Computed values

r2SCAN + one-dimensional multiphonon theory with HSE06 coupling predicts that the complex formed by the C self-interstitial and interstitial H in 4H-SiC [P6_3mc] (spin state with total moment 0 μB for defect charge +1 and 1 μB for defect charge 0) (remark: from an extrapolated curve; other routes probably dominate; such values missed their lab check badly, and real capture can be far faster) has a direct multiphonon electron capture cross-section at 300 K, charge state +1 of 9.1e-20 cm².